{"formula": "rhombohedral Y₃Sc₄N₇", "sg": "R3̄m", "case": "strontium atom occupying an yttrium lattice site (site 1 of 2), 1 in 9", "xc": "r2SCAN meta-GGA", "energy of substitution [eV]": 3.97}
{"formula": "Hf5SnSb2", "sg": "C2/c", "case": "Al substituting for Sn, 1 in 4", "xc": "r2SCAN+D3(BJ)-ATM", "mean density of states in a window of roughly ±0.4 eV centred on EF [states/eV per atom]": 0.618}
{"formula": "monoclinic Ni₅Co₆", "sg": "C2/m", "xc": "DFT (PBEsol)", "theoretical density [g/cc]": 9.400, "mean nearest-neighbour distance [Å]": 2.427, "unit-cell edge length a [Å]": 12.48, "b-axis length [Å]": 3.459, "lattice parameter c [Å]": 5.498, "interaxial angle β in the conventional cell [degrees]": 105.6}
{"formula": "hexagonal Ti₂PdN", "sg": "P6₃/mmc", "xc": "DFT (PBEsol)", "mean density of states in a window of roughly ±0.4 eV centred on EF [states/eV per atom]": 0.762}
{"formula": "tetragonal IrPdNi₂Si₂", "sg": "P4mm", "case": "neutral palladium on the iridium site, 24-atom cell, from the pure elements", "xc": "r2SCAN meta-GGA", "formation enthalpy [eV]": -0.59}
{"formula": "monoclinic Hf₂Ti₃Si₄", "sg": "P2₁/c", "case": "zirconium atom occupying a hafnium lattice site, 1 in 8", "xc": "DFT (PBEsol)", "mean density of states in a window of roughly ±0.4 eV centred on EF [states/eV per atom]": 0.591}
{"formula": "tetragonal Zr₂CuTe₄", "sg": "I4₁/amd", "case": "lithium atom occupying a copper lattice site, 1 in 4", "xc": "DFT (PBEsol)", "mean density of states in a window of roughly ±0.4 eV centred on EF [states/eV per atom]": 0.473}
{"formula": "triclinic GeSbF₅", "sg": "P1", "xc": "rev-vdW-DF2", "volume [A^3/atom]": 15.6}